First-principles data

Q: What does r²SCAN give for a S_N-Ca_Ga pair in hexagonal GaN (μ_tot(q = +1) = 1 μB, μ_tot(q = 0) = 0 μB) (remark: one charge would lose its carrier to a band; from an extrapolated curve; such values missed their lab check)?
A: The reorganisation energy λ for q = +1, starting at the q = 0 equilibrium geometry is 0.22 eV and the Huang–Rhys factor S for relaxation in charge state +1 from the geometry of charge state 0 is 4.8.

Task: estimate the DD-r2SCAN result for a V_Si-Cl_C pair in 4H-SiC (space group #186) (at the h site of Si and the k site of C, spin moment 1 μB in charge state +2 and 2 μB in charge state +1) (remark: the spin is unsure; may be a broken-symmetry spin state; such values missed their lab check).
Answer: reorganisation energy λ for q = +2, starting at the q = +1 equilibrium geometry 0.36 eV, Huang–Rhys factor S for relaxation in charge state +2 from the geometry of charge state +1 5.6, effective phonon frequency ħΩ for charge state +2 in the +2/+1 configuration coordinate diagram 55 meV, reorganisation energy λ for q = +1, starting at the q = +2 equilibrium geometry 0.29 eV, Huang–Rhys factor S for relaxation in charge state +1 from the geometry of charge state +2 4.7 and effective phonon frequency ħΩ for charge state +1 in the +2/+1 configuration coordinate diagram 50 meV